First-principles data

DFT (LDA) run on AlNiRuNb [P4mm] finished: density of states within about 0.2 eV of the Fermi level = 0.856 states/eV per atom, mean Fermi velocity = 3.441 10⁵ m/s